{"formula": "orthorhombic HfGeO4 (hafnium germanate)", "sg": "Cmmm", "case": "biaxially strained by -1.2% in the (100) plane", "xc": "HSE06+BSE", "reflectance (589 nm) [%]": 12.55, "index of refraction n for 589 nm light": 2.097}